Calculated properties

low-density a-InGaZnO4 model with ρ = 5.53 g·cm⁻³, Ga atom (bonded to 5 O; 3.87 Å from the defect) at an O vacancy holding one H (charge +1; as H on metal; the missing O was bonded to 2 In and 1 Ga; nearest metals In at 2.0 Å, In at 2.2 Å, Ga at 2.9 Å, Ga at 3.1 Å and Zn at 3.2 Å) | r2SCAN (remark: not checked against measurements; a learned potential made the glass; without the cell's charged background, about 0.2 eV higher per unit of positive charge; with the core hole its sign may differ) | ΔEB(Ga 1s, initial state) with respect to the pristine-film Ga average -0.23 eV | initial-state ΔBE(Ga 1s) vs. the same atom without the defect -0.02 eV